{"compound": "PtPd5As", "space_group": "P4/mmm, #123", "system": "Al incorporated on the As sublattice (Al_As), substituted fraction x = 1/4", "method": "DFT (r2SCAN)", "substitutional energy [eV]": -0.77}
{"compound": "Zn7Al", "space_group": "Fm-3m", "system": "Hg substituting for Al, 1 in 4", "method": "DFT (LDA)", "remark": "doubtful: it includes the strain energy of another functional's geometry", "substitutional energy [eV]": 0.65}
{"compound": "Y2PtSi3", "space_group": "P6/mmm, #191", "system": "Ni incorporated on the Pt sublattice (Ni_Pt), substituted fraction x = 1/4", "method": "DFT-PBEsol", "substitutional energy [eV]": 0.92}
{"compound": "TaNb3Al12", "space_group": "P2/m, #10", "system": "Ni incorporated on the Al sublattice (Ni_Al) (site 1 of 6), substituted fraction x = 1/24", "method": "DFT (LDA)", "remark": "doubtful: it includes the strain energy of another functional's geometry", "substitutional energy [eV]": 1.08}
{"compound": "Sr2HFCl2", "space_group": "P-4m2", "system": "I substituting for Cl, 1 in 16", "method": "optB88-vdW", "substitutional energy [eV]": 1.51}
{"compound": "In3Ga5TeSe7", "space_group": "P3m1, #156", "system": "Hg incorporated on the Ga sublattice (Hg_Ga) (site 3 of 5), substituted fraction x = 1/15", "method": "PBEsol+D3(BJ)", "remark": "doubtful: it includes the strain energy of another functional's geometry", "substitutional energy [eV]": 0.71}
{"compound": "SbTe", "space_group": "P-3m1, #164", "system": "Fe incorporated on the Sb sublattice (Fe_Sb) (site 2 of 3), substituted fraction x = 1/24", "method": "r²SCAN+rVV10", "remark": "doubtful", "substitutional energy [eV]": 0.51}
{"compound": "Sn2TiO4", "space_group": "P42/mbc", "system": "Au substituting for Sn, 1 in 8", "method": "hybrid DFT (HSE06)", "remark": "doubtful: it includes the strain energy of another functional's geometry", "substitutional energy [eV]": 2.49}
{"compound": "CdZn5S3Se3", "space_group": "Cm", "system": "Li substituting for Zn (site 3 of 5), 1 in 15", "method": "DFT (r2SCAN)", "substitutional energy [eV]": 0.37}
{"compound": "CsH2I", "space_group": "Pmmn", "system": "Te substituting for I, 1 in 8", "method": "WC", "remark": "doubtful: it includes the strain energy of another functional's geometry", "substitutional energy [eV]": 3.09}
{"compound": "MgAu2F8", "space_group": "C2/m, #12", "system": "Cl incorporated on the F sublattice (Cl_F) (site 1 of 3), substituted fraction x = 1/24", "method": "r²SCAN+D4", "remark": "doubtful: it includes the strain energy of another functional's geometry", "substitutional energy [eV]": 1.71}
{"compound": "Y3InO", "space_group": "P6_3/mmc, #194", "system": "Se incorporated on the O sublattice (Se_O), substituted fraction x = 1/6", "method": "DFT-PBEsol", "substitutional energy [eV]": 4.36}